First-principles data

formula, case, method, remark, mean high-frequency relative permittivity
"Lu-doped, O-deficient tetragonal HfO2 (P42/nmc) with Lu on 6.25% of cation sites and compensating vacancies on 1.56% of O sites", "epitaxially strained to the (111) plane of the polar phase at +2% biaxial strain, in its own lowest-energy orientation, single Hf30Lu2O63 SQS", DFT (PBEsol), "not checked against measurements; the tetragonal cell is distorted, and is tetragonal only on average", 5.04
polar orthorhombic (Pca21) HfO2 with S on 1.56% of the anion sites, "stress-free, Hf32O63S cell", HSE06 hybrid DFT, not checked against measurements, 4.51
"polar orthorhombic (Pca21) ZrO2 with Al on 6.25% of the cation sites and compensating vacancies on 1.56% of the O sites, with the dopants filling adjacent cation planes in turn, normal to the polar phase's c axis", "stress-free, Zr30Al2O63 cell", DFT (PBEsol), not checked against measurements, 5.37
tetragonal (P42/nmc) ZrO2 with Ge on 6.25% of the cation sites and Ce on 6.25% of the cation sites, "stress-free, one quasi-random Zr28Ge2Ce2O64 cell", DFT (PBEsol), not checked against measurements, 5.71
polar o-Hf0.5Zr0.5O2 co-doped on the cation sublattice with Al (12.5%) and Mo (6.25%), "zero external stress, random alloy modelled by one Hf13Zr13Al4Mo2O64 SQS", DFT (PBEsol), not checked against measurements, 5.37
polar orthorhombic (Pca21) Hf0.5Zr0.5O2 with Pr on 6.25% of the cation sites and compensating vacancies on 1.56% of the O sites, "zero external stress, random alloy modelled by one Hf15Zr15Pr2O63 SQS", r²SCAN+rVV10, not checked against measurements, 4.85
"Hf0.5Zr0.5O2, tetragonal, S.G. P42/nmc, cation sites 3.12% Ge and 3.12% Ce", "zero external stress, random alloy modelled by one Hf15Zr15GeCeO64 SQS", r²SCAN+rVV10, not checked against measurements, 4.98
polar o-Hf0.5Zr0.5O2 co-doped on the cation sublattice with La (12.5%) and Mo (6.25%), "zero external stress, random alloy modelled by one Hf13Zr13La4Mo2O64 SQS", DFT-LDA, not checked against measurements, 5.52